Computed values

One impact of a neutral 35 eV Ar atom on fluorinated monoclinic HfO2(-111) surface with 18.3 F atoms per nm² (incident along the normal, aimed at a point 0.1 Å from the highest Hf atom, on a line that passes 0.54 Å from F 1.8 Å above the top and 0.10 Å from Hf at the top, slab at 0 K, depths below the host's highest atom, negative above it) was studied in r2SCAN molecular dynamics (remark: one trajectory, not a mean), where its gain in potential energy (at 36 fs) equals 13.94 eV, its gain in potential energy (at 49.5 fs) equals 12.58 eV, its gain in potential energy (at 78.9 fs) equals 17.16 eV, its gain in potential energy (at 106.6 fs) equals 19.46 eV, its gain in potential energy (at 146.3 fs) equals 18.49 eV and its gain in potential energy (at 172.2 fs) equals 16.63 eV.
One impact of a neutral 25 eV H atom on amorphous SiO2 with 1.4 free OH groups per nm² (incident along the normal, aimed at a point 0.1 Å from the highest Si atom, on a line that passes 1.28 Å from O at the top and 1.96 Å from H 0.1 Å above the top, slab at 0 K, depths below the host's highest atom, negative above it) was studied in r2SCAN molecular dynamics (remark: the pseudopotentials make the closest collision's repulsion too low; one trajectory, not a mean; a learned potential made the glass), where its gain in potential energy (at 5.7 fs) equals 5.01 eV, its gain in potential energy (at 6.8 fs) equals 1.08 eV, its gain in potential energy (at 7.7 fs) equals 0.61 eV, its gain in potential energy (at 8.7 fs) equals 0.75 eV, its gain in potential energy (at 9.7 fs) equals 1.07 eV and its gain in potential energy (at 50 fs) equals 1.72 eV.
The recoil ejection of SiCl from the surface of p(2×2)-reconstructed Si(100) slab (initially adsorbate-free, tilted dimers) with HCl added at an areal density of 0.8 nm⁻² (one run with SiCl recoiling as a unit at an initial 9.184 eV along the outward normal, bound to the surface by 3 Si–Si bonds, its Si starting 1.94 Å below the uppermost atom, 1.18 nm² supercell at 0 K) was studied in r2SCAN molecular dynamics, where its gain in potential energy (at 9.86 fs) equals 0.90 eV, its gain in potential energy (at 20.52 fs) equals 2.60 eV, its gain in potential energy (at 34.27 fs) equals 4.50 eV, its gain in potential energy (at 49.62 fs) equals 5.62 eV, its gain in potential energy (at 69.42 fs) equals 6.48 eV and its gain in potential energy (at 93.62 fs) equals 6.86 eV.
Within r2SCAN molecular dynamics, one impact of a neutral 4 eV Xe atom on bare Pt(111) (incident at 45° from the normal, on a line that passes 1.31 Å from Pt at the top and 1.61 Å from Pt at the top, slab at 0 K, depths below the host's highest atom, negative above it) (remark: one trajectory, not a mean) is found to have a gain in potential energy (at 161 fs) of 1.50 eV, a gain in potential energy (at 173 fs) of 1.45 eV, a gain in potential energy (at 245 fs) of 0.89 eV, a gain in potential energy (at 305 fs) of 0.74 eV, a gain in potential energy (at 335 fs) of 0.54 eV and a gain in potential energy (at 407 fs) of 0.44 eV.